Task: estimate the PET-OMat-S (machine-learned potential) result for CaPbSe₂ in R3̄m.
Answer: B0 48 GPa

Q: What does PET-OMAD-S (machine-learned potential) give for AgAs₂In₃Se₂ in P4̄m2?
A: The B0 is 52 GPa.

Task: estimate the MACE-MPA-0 (machine-learned potential) result for InOY₃ in Pm3̄m.
Answer: B0 71 GPa

Task: estimate the PBEsol result for F₅PdRb₂ in P4/mmm.
Answer: B0 23 GPa